Calculated properties

| Compound | Symmetry | System | Method | Remark | Result |
|---|---|---|---|---|---|
| RbAu$_{3}$Si | R3m | - | PET-OMat-S (machine-learned potential) | - | V/N 24.1 Å³/atom |
| ZrSe$_{2}$ | R$\bar{3}$m | biaxial ε$_{∥}$ = -1.5%, (0001) plane | HSE06+D3 | - | ε$_{⊥}$ (normal to the (0001) plane) 0.649 % |
| SrAlB2O6 | R-3 | on the lattice of SrInB2O6 | MACE-MPA-0 (machine-learned potential) | without LO-TO splitting | highest-frequency Γ mode without LO–TO splitting 1026 cm-1 |
| YAlSbAsO$_{8}$ | I$\bar{4}$m2 | - | HISS | - | computed direct gap E$_{g}$,dir 4.535 eV |